interstitial oxygen in low-density amorphous InGaZnO₄ (5.24 g/cm³) (charge -1, with O bonded to Ga at 1.94 Å, Zn at 2.00 Å, In at 2.29 Å) was studied in r2SCAN meta-GGA (remark: a learned potential made the glass; a lower form of another sort isn't counted), where its Bader charge q_Bader of that O equals -1.00 e.